Simulation summary

InGaZnO4 in the amorphous state, O atom (bonded to 2 In and 1 Ga at 1.84 to 2.12 Å), defect-free, quenched sample 6 / LAK on r2SCAN geometries (remark: such values missed their lab check; a learned potential made the glass) / ¹⁷O C_Q: 3.81 MHz